Calculated properties

| Crystal | Space group | Theory | Remark | Result |
|---|---|---|---|---|
| C₃₀H₄₀S₈ | P1̄, No. 2 | r2SCAN+rVV10 shifted to the HSE06 gap | - | RI at 589 nm (17° from the c axis) 1.67; refractive index at 589 nm in a direction 39° from the b axis 1.99; n (λ = 589 nm, E at 39° to a) 3.21 |
| cesium lithium tin arsenide (CsLiSnAs₂) | C2/m, No. 12 | DFT-HSE06 | - | calculated band gap E_g 0.72 eV |
| La-Zr-Ir-Zn compound LaZrIr₂Zn | I4̄m2, No. 119 | DFT-r2SCAN | - | modulus of the zirconium nuclear quadrupole coupling e²Qq/h 12.8 MHz; highest zero-field quadrupole resonance frequency of the Zr nuclei 3.84 MHz; zinc electric field gradient (V_zz) 0.13 ×10²¹ V/m²; Zn-site field-gradient asymmetry parameter 0.00; modulus of the zinc nuclear quadrupole coupling e²Qq/h 0.398 MHz; highest zero-field quadrupole resonance frequency of the Zn nuclei 0.119 MHz |
| lanthanum rhodium platinum arsenide (LaRhPtAs₂) | P4/nmm, No. 129 | DFT-r2SCAN | metallic, and in good metals electrons carry most of the heat | K/G 2.71; speed of sound (longitudinal) 4.52 km s⁻¹; transverse speed of sound 2.25 km s⁻¹; Debye sound velocity v_D 2.52 km s⁻¹; Debye temperature 280 K; minimum lattice contribution to the thermal conductivity 0.70 W m-1 K-1 |
| Y-Ir compound Y₃Ir₂ | R3̄, No. 148 | DFT-r2SCAN | - | reflectance at a wavelength of 450 nm 52 %; reflectance at a wavelength of 550 nm 55 %; reflectance at a wavelength of 633 nm 54 %; reflectance at a wavelength of 650 nm 53 % |
| Sc-Pd-Pt compound ScPd₃Pt | C2/m, No. 12 | DFT-r2SCAN | - | interband imaginary permittivity ε″ at 0.5 eV 84; interband imaginary permittivity ε″ at 0.75 eV 46; interband imaginary permittivity ε″ at 1 eV 36; interband imaginary permittivity ε″ at 1.25 eV 29; interband imaginary permittivity ε″ at 1.5 eV 26; interband imaginary permittivity ε″ at 2 eV 22 |
| K₃Tb(PO₄)₂ | P2₁/m, No. 11 | DFT-r2SCAN | - | density of states effective mass for electrons 0.65 m0; conduction-band effective DOS at 300 K 1.3e+19 cm^-3; energy separation between the two lowest conduction bands 0.43 eV; effective mass of holes 10 m0; hole DOS effective mass 17 m0; effective valence band density of states (300 K) 1.7e+21 cm^-3 |
| NiPt7Cu4 | P-3m1 | DFT-r2SCAN | - | resistivity–mean free path product along the worst axis 22.3 ×10⁻¹⁶ Ω m²; current spin polarization 4 % |